crystal	symmetry	method	average volume per atom [Å³/atom]
La9Ni2Sb8 (lanthanum nickel antimonide)	P31m	r²SCAN	32.9
Mn3GaB (manganese gallium boride)	Pm-3m	r²SCAN	13.1